DFT results

When LiCaPb2 in F-43m is calculated with r2SCAN (remark: doubtful: it includes the strain energy of another functional's geometry), the enthalpy of formation is -0.28 eV per atom. We ran PBE on LaMnAsBi in I4/mmm, No. 139 and found that its near-Fermi-level density of states (DOS, window half-width ≈ 0.2 eV) is 1.115 states/eV per atom and its largest local spin magnetic moment μ_spin is 3.213 μB.